DFT results

Formula, System, Method, Remark, "Ea(vacancy hop) − Ea(Ru self-hop), from barrier difference minus vacancy binding [eV]"
amorphous Ru70Ta30 with one Ru atom replaced by Ge, mean over sites, RPBE on r2SCAN geometries, the same calculation in r2SCAN missed its lab check; a learned potential made the glass; sites were chosen for an easy hop of the host's atom, -0.52
amorphous Ru80P20 with one Ru atom replaced by Si, mean over sites, PBEsol on r2SCAN geometries, the same calculation in r2SCAN missed its lab check; a learned potential made the glass; sites were chosen for an easy hop of the host's atom, -0.53
Ga on Ru's site in amorphous Ru70Ta30, mean over sites, RPBE on r2SCAN geometries, the same calculation in r2SCAN missed its lab check; a learned potential made the glass; sites were chosen for an easy hop of the host's atom, -0.51
amorphous Ru50Ta50 with one Ru atom replaced by Zr, mean over sites, r2SCAN meta-GGA, this method missed its lab check; a learned potential made the glass; some hops differ from the host atom's; only 1 site gave a value; sites were chosen for an easy hop of the host's atom, -1.17